{"formula": "trigonal Sn5S7Se3", "sg": "P3m1, No. 156", "xc": "r2SCAN+D3(BJ)", "harmonic mean of the directional hole effective masses [m_0]": 0.588}
{"formula": "monoclinic GeSi5N8", "sg": "Pm, No. 6", "case": "(001) plane strained biaxially by +1.5%", "xc": "DFT (PBEsol)", "harmonic mean of the directional hole effective masses [m_0]": 1.043, "E_strain [meV atom⁻¹]": 6.421, "mean in-plane stress σ_∥ (positive = tensile) [GPa]": 6.351}
{"formula": "ScBi2SbTe6", "sg": "R3m", "case": "+2.4% biaxial strain in the (0001) plane, other dimensions held", "xc": "PBE+D3(BJ)", "harmonic mean of the directional hole effective masses [m_0]": 0.181, "E_strain [meV atom⁻¹]": 9.953, "mean in-plane stress σ_∥ (positive = tensile) [GPa]": 1.993}
{"formula": "InGaP2", "sg": "Pmn21", "case": "+2% uniaxial strain along [100], other dimensions held", "xc": "DFT (PBEsol)", "harmonic mean of the directional hole effective masses [m_0]": 0.165, "E_strain [meV atom⁻¹]": 3.504, "uniaxial tensile stress (negative in compression) [GPa]": 2.546}
{"formula": "γ-SnF2", "sg": "P4_12_12, No. 92", "xc": "DFT-LDA", "harmonic mean of the directional hole effective masses [m_0]": 1.840}
{"formula": "PtSnS4", "case": "nanosheet", "xc": "optB88-vdW", "harmonic mean of the directional hole effective masses [m_0]": 0.483}
{"formula": "elpasolite YLiCs2Cl6", "xc": "GLLB-SC", "remark": "doubtful", "harmonic mean of the directional hole effective masses [m_0]": 1.778}
{"formula": "hexagonal TiO2", "sg": "P6_222, No. 180", "xc": "GFN1-xTB (tight binding)", "remark": "doubtful", "harmonic mean of the directional hole effective masses [m_0]": 2.647, "experiment": "TiO2 (anatase, I41/amd): hole mass = 0.8 m_e (298 K)"}